First-principles data

MgHfPt2 in No. 225 | r2SCAN | n(Hf 5d) per atom summed over filled states: 3.1 | occupied Hf 5d band center relative to the Fermi level: -3.50 eV | n(Pt 5d) per atom summed over filled states: 9.1 | occupied Pt 5d band center relative to the Fermi level: -3.88 eV
AgAuBr2Cl2 in No. 15 | HSE06 | theoretical energy band gap: 1.6 eV
Sr2HfNbO6 in No. 123 | r2SCAN | elastic modulus c11: 372 GPa | elastic modulus c12: 87.2 GPa | elastic modulus c13: 88.1 GPa | elastic modulus c33: 348 GPa | elastic modulus c44: 73.4 GPa | elastic modulus c66: 74.4 GPa
Ba2Mg5Sn3 in Ibam | r2SCAN | V/N: 30 A^3/atom
Y5Sc4Pd4 in No. 87 | r2SCAN | enthalpy of formation: -0.5 eV/atom
LaMg4Cu in No. 189 | r2SCAN | enthalpy of formation: -0.1 eV/atom
Na3TlF6 in R-3 | r2SCAN | nearest-neighbour Tl–F distance: 2.17 Å | nearest-neighbour Na–F distance: 2.23 Å
Nb4Pt in No. 12 | r2SCAN | mean Bader charge on niobium atoms: 0.36 e | mean Bader charge on platinum atoms: -1.43 e
LaIrSn5 in No. 123, Ir-193 Moessbauer spectrometry | r2SCAN | Ir IS vs. Ir metal: -0.93 mm/s
La2ScPd4Sb3 in No. 115 | r2SCAN | mean Bader charge on lanthanum atoms: 1.56 e | mean Bader charge on scandium atoms: 1.51 e | mean Bader charge on palladium atoms: -0.89 e | mean Bader charge on antimony atoms: -0.35 e
TaSeS in No. 156 | r2SCAN+rVV10 | n(Ta 5d) per atom summed over filled states: 3.8 | n(Se 4p) per atom summed over filled states: 4.3 | occupied Se 4p band center relative to the Fermi level: -3.80 eV | n(S 3p) per atom summed over filled states: 4.4 | occupied S 3p band center relative to the Fermi level: -4.26 eV
Ca2PdZn5 in Cmcm | r2SCAN | unscreened Drude plasma energy: 4.32 eV | minimum unscreened plasma energy over polarizations: 3.92 eV | energy of the lowest plasmon mode: 10.60 eV | localized surface plasmon resonance quality factor −ε_1/ε_2 at 633 nm: 1.0 | opaque-surface solar absorptance α_sol: 26 % | daylight transmittance of a 10 nm film: 27 %
C17H16N2O5 in No. 9 | r2SCAN+rVV10 | hull distance: 329 meV/atom | cohesive energy (E_coh): 4.95 eV/atom | density ρ: 1.46 g cm⁻³
Mg4Rh2GaSi in No. 187 | r2SCAN | reflectivity for light of wavelength 450 nm: 56 % | reflectivity for light of wavelength 550 nm: 56 % | reflectivity for light of wavelength 633 nm: 57 % | reflectivity for light of wavelength 650 nm: 56 %
K2CdZnAs2 in No. 72 | r2SCAN+rVV10 shifted to the HSE06 gap | refractive index for 589 nm light polarised parallel to the a-axis: 3.43 | index of refraction along b at a wavelength of 589 nm: 3.23 | refractive index along the c axis at 589 nm: 3.41
Co2Ni3 in I4/mmm | r2SCAN | real part ε_1 of the complex permittivity for 633 nm light: -9.4 | imaginary relative permittivity (2nk) at 633 nm: 24
KSbO3 in Pn-3 | r2SCAN | antimony electric field gradient (V_zz): 5.57 ×10²¹ V/m² | η of the EFG at Sb: 0.74 | unsigned quadrupole coupling constant (QCC) of Sb: 73.1 MHz | highest pure quadrupole resonance frequency of antimony: 20.2 MHz
BiGa2S4 in No. 126 | r2SCAN shifted to the HSE06 gap with spin–orbit coupling | theoretical energy difference ΔE (absorption onset minus band gap): 0.12 eV | photon energy hν at the 10 per micron onset of direct absorption: 2.63 eV | α_direct at λ = 589 nm: 0.00 per μm | ideal PCE at 0.5 μm absorber thickness (direct transitions only): 10.5 %
RaMgAs2 in No. 42 | HSE06 | theoretical energy band gap: 0.0 eV
LaPo2 in P4/nmm | r2SCAN+rVV10 | nearest-neighbour spacing d(Po–Po): 3.31 Å | nearest-neighbour La–Po distance: 3.40 Å
Fr2DyAgF6 in No. 225 | r2SCAN | energy offset between the first and second valence bands: 0.00 eV
CaCuSb2 in P4/nmm | r2SCAN | λ_dip (reflectance): 470 nm | reflectivity at the dip: 20 %
La2Cu2Ga in No. 71 | r2SCAN | volume-normalised absorption cross-section of a small spherical particle in water over 400–700 nm: 20 μm²/μm³ | volume-normalised absorption cross-section of a small spherical particle in water over 700–1350 nm: 4.4 μm²/μm³
MgCoTeO6 in No. 149 | r2SCAN+U | n(Co 3d) per atom summed over filled states: 6.9 | VBM-referenced center of mass of the occupied Co 3d partial DOS: -3.64 eV | n(Te 5s) per atom summed over filled states: 0.7 | VBM-referenced center of mass of the occupied Te 5s partial DOS: -9.47 eV | n(Te 5p) per atom summed over filled states: 1.2 | VBM-referenced center of mass of the occupied Te 5p partial DOS: -5.51 eV